DFT results

Crystal  Symmetry  System  Functional  Remark  Defect formation energy [eV]
HfNbPtS6  P3m1  neutral S vacancy (site 3 of 6), 36-atom cell, from the pure elements  HSE06+D3(BJ)  doubtful: it includes the strain energy of another functional's geometry  2.13
monoclinic In₃Al₃As₄Sb₂  Cm  neutral As vacancy (site 2 of 4), 36-atom supercell, referenced to the pure elements  vdW-DF-cx  doubtful: it includes the strain energy of another functional's geometry  2.35
orthorhombic Fe₆PdNi₅  Cmmm  neutral O at an interstitial site, 36-atom supercell, referenced to the pure elements  GAM  doubtful: it includes the strain energy of another functional's geometry  2.21
rhombohedral Sc₂Ge₂Te₅  R3m  neutral Ge vacancy (site 2 of 2), 36-atom supercell, referenced to the pure elements  SevenNet-l3i5 (machine-learned potential)  doubtful: it includes the strain energy of another functional's geometry  0.05
tetragonal TiMnAl₂  P4/mmm  neutral Al-on-Mn antisite, 32-atom supercell, referenced to the pure elements  DFT-PBEsol  -  0.40
rhombohedral Ca₂ZrPbO₆  R3  neutral Pb self-interstitial, 40-atom supercell, referenced to the pure elements  DFT (LDA)  doubtful: it includes the strain energy of another functional's geometry  3.11
LaTiGe3  P63/mmc  neutral Ge vacancy, 30-atom cell, from the pure elements  optB88-vdW  doubtful: it includes the strain energy of another functional's geometry  1.92
tetragonal HfPt₈  I4/mmm  neutral O at an interstitial site, supercell size: 27 atoms, chemical potential limit: Pt-rich  hybrid DFT (HSE06)  doubtful: it includes the strain energy of another functional's geometry  2.14
tetragonal Mo₅CuAl₂  P4̄m2  neutral Mo vacancy (next to 4 Al, 2 Cu and 8 Mo), 32-atom supercell, referenced to the pure elements  hybrid DFT (HSE06)  doubtful: it includes the strain energy of another functional's geometry  2.26
monoclinic SrY₂Ag₂Al₇  C2/m  neutral Ag vacancy, 36-atom supercell, referenced to the pure elements  DFT-PBEsol  -  1.11
rhombohedral Sb₃Se₂  R3̄m  neutral Sb vacancy (3-fold site), supercell size: 35 atoms, chemical potential limit: Sb-rich  PET-OMat-S (machine-learned potential)  doubtful: it includes the strain energy of another functional's geometry  0.56
tetragonal RhHg₂  P4/mmm  neutral Hg vacancy, supercell size: 24 atoms, chemical potential limit: Rh-rich  DFT (LDA)  doubtful: it includes the strain energy of another functional's geometry  2.33
rhombohedral TiHf₂NbC₄  R3m  neutral Hf-on-Nb antisite, 32-atom supercell, referenced to the pure elements  hybrid DFT (HSE06)  doubtful: it includes the strain energy of another functional's geometry  -0.66
Hf₂TaSSe₅  -  neutral S-on-Se antisite (site 2 of 5) in a sheet, 27-atom supercell, referenced to the pure elements  DFT (r2SCAN)  -  -0.39
cubic Rb₂AgCrCl₆  Fm3̄m  neutral Rb-on-Ag antisite, 40-atom supercell, referenced to the pure elements  DFT-PBEsol  -  -2.16
rhombohedral GaAl₃PSb₃  R3m  neutral Al vacancy (site 2 of 3), 32-atom supercell, referenced to the pure elements  PET-OMAD-S (machine-learned potential)  -  2.15
trigonal HfSiC₂  P3m1  neutral Hf vacancy (site 2 of 4), 48-atom supercell, referenced to the pure elements  PET-OMAD-S+D3(BJ) (machine-learned potential)  -  7.99
orthorhombic Pt₂NiCu₉  Cmmm  neutral Ni-on-Cu antisite (site 2 of 4), 24-atom supercell, referenced to the pure elements  rMS-RPBEl  doubtful: it includes the strain energy of another functional's geometry  0.28
trigonal Pt₂S₃Se  P3m1  neutral Pt vacancy (site 2 of 4), 36-atom supercell, referenced to the pure elements  PET-OMAD-S (machine-learned potential)  doubtful: it includes the strain energy of another functional's geometry  3.62
NiAgIn4  P4/mmm  neutral In vacancy, 24-atom cell, from the pure elements  AM05  doubtful: it includes the strain energy of another functional's geometry  1.37
tetragonal Ca₂RhPt₃Sn₄  P4̄m2  neutral Rh-on-Pt antisite (4-fold site), 30-atom supercell, referenced to the pure elements  PET-MAD-S 1.6 (machine-learned potential)  -  0.18
Ta2Ru  Cmcm  neutral Ta-on-Ru antisite, 36-atom cell, Ru-rich  DFT-PBEsol  -  0.37
trigonal Sn₄PtS₉Se  P3m1  neutral Sn-on-S antisite (site 5 of 9), 45-atom supercell, referenced to the pure elements  r2SCAN+D3(BJ)-ATM+SOC  doubtful: it includes the strain energy of another functional's geometry  2.39
orthorhombic Hf₂TaMoSi₂  Pmc2₁  neutral Ta vacancy, 24-atom supercell, referenced to the pure elements  MS-B86bl  doubtful: it includes the strain energy of another functional's geometry  3.43
tetragonal Pt₁₂AgZn₃  P4/mmm  neutral Ag-on-Pt antisite (site 3 of 5), 32-atom supercell, referenced to the pure elements  r2SCAN+SOC  doubtful: it includes the strain energy of another functional's geometry  0.48
Ga6NP5  C222  neutral Cu interstitial, 24-atom cell, from the pure elements  hybrid DFT (HSE06)  doubtful: it includes the strain energy of another functional's geometry  2.14
rhombohedral Ga₂B₅P₆Sb  R3m  neutral Ga-on-B antisite (site 1 of 5), 42-atom supercell, referenced to the pure elements  DFT-PBEsol  -  -0.15
PdGeSe4  -  neutral Ge vacancy in a sheet, 36-atom cell, from the pure elements  hybrid DFT (HSE06)  doubtful: it includes the strain energy of another functional's geometry  3.52
orthorhombic In₂Ga₃BAs₆  Pmm2  neutral In vacancy (site 1 of 2), 24-atom supercell, referenced to the pure elements  BEEF-vdW  doubtful: it includes the strain energy of another functional's geometry  1.39
rhombohedral Mo₂CrMn₃  R3̄m  neutral Mo-on-Cr antisite, 24-atom supercell, referenced to the pure elements  hybrid DFT (HSE06)  doubtful: it includes the strain energy of another functional's geometry  -0.67
monoclinic Sn₂Si₅  C2/m  neutral Sn vacancy (next to 3 Si and 1 Sn), supercell size: 42 atoms, chemical potential limit: Sn-rich  r2SCAN+rVV10  doubtful: it includes the strain energy of another functional's geometry  3.14
rhombohedral Au₄AgZn₂Al  R3̄m  neutral Au-on-Ag antisite, 32-atom supercell, referenced to the pure elements  r2SCAN+SOC  doubtful: it includes the strain energy of another functional's geometry  0.09